* GeSi5 (P3m1), -1.5% biaxial strain in the (0001) plane: r2SCAN volume 20.0 Å³/atom
* CsPdO₆Br (P312, trigonal), in the unit cell of CsPdO₆I: HSE06 (remark: without LO-TO splitting) highest zone-center phonon 666 cm-1
* Lu₂AuO₂ (I4/mmm, tetragonal): r²SCAN+rVV10 theoretical band gap 0.00 eV
* Ti2WIn (P4/mmm), +3% uniaxial strain along [110], other dimensions held: optB86b-vdW theoretical band gap 0.00 eV